Computed values

rhombohedral AuScTe2 [#160] | PBE | C13 2.41 GPa | C33 7.93 GPa | C44 1.84 GPa | ν (Hill average) 0.321 | longitudinal acoustic velocity (polycrystalline average) 1.678 km s⁻¹ | transverse sound velocity vt of the polycrystalline aggregate 0.862 km s⁻¹
orthorhombic ordered HfSn0.5Ge0.5O4 [#65], +0.75% biaxial strain parallel to (010) | PBEsol | me* 0.32 m_0
ZrPtSi2 [Pmc21] | rSCAN | DOS within ~0.2 eV of EF 0.469 states/eV per atom
hexagonal BaPt5 [#191], (11-20) biaxial strain, ε∥ = +1%, ε⊥ = 0 | PET-MAD-S 1.6 (machine-learned potential) | strain energy per atom 4.517 meV per atom | average of the two in-plane principal stresses (tension taken as positive) 3.678 GPa
ZrSnSe4, two-dimensional crystal, fixed VSnSe4 cell | PBE | theoretical VBM–CBM gap 0.00 eV
fluorite-type CoSi2 [Fm-3m], -3% uniaxial strain along [110] | MACE-MPA-0 (machine-learned potential) (remark: without LO-TO splitting) | highest-frequency Γ mode without LO–TO splitting 336 cm-1
Hf2Pd [I4/mmm] | optB88-vdW | bulk modulus B0 139 GPa
monoclinic Hf4Zr2C3N3 [#8], -1.2% biaxial strain parallel to (010) | RPBE | DOS within ~0.4 eV of EF 0.227 states/eV per atom